DFT results

LAK on r2SCAN geometries gives a Ga atom (bonded to 4 O; 3.56 Å from the defect) at interstitial H (charge +1; as a hydroxyl; nearest metals In at 2.6 Å, In at 2.6 Å, In at 3.0 Å, Ga at 3.0 Å and Zn at 3.3 Å) in low-density amorphous InGaZnO4 (4.75 g/cm³) (remark: such values missed their lab check; a learned potential made the glass; the sign means little, as η is near 1) a NQCC C_Q for Ga-71 of 15.2 MHz.